DFT results

compound, space group, system, functional, remark, effective mass of electrons [mₑ]
HfMo₄O₁₆Zr, "C2, No. 5", at 20 GPa, DFT-PBEsol, doubtful, 2.07
perovskite CsCaH3, Pm-3m, -, PBEsol+SOC, -, 0.45
Br₄CsLi₂Rb, "Imm2, No. 44", +2.4% shear strain between [100] and [010], r²SCAN+D3(BJ), -, 0.39
AlSbSn, "P3̄m1, No. 164", -, r²SCAN+rVV10, -, 0.18
GaGeNaO₄, "I4̄, No. 82", -, DFT-PBEsol, -, 0.41
Sn3Br2I4, P-3m1, -, GLLB-SC, -, 0.45
Ca₂HfO₆Ti, "P4/mbm, No. 127", -, AK13, doubtful, 0.93
AsBiO₄, "I4₁/amd, No. 141", -, mBJ, -, 1.33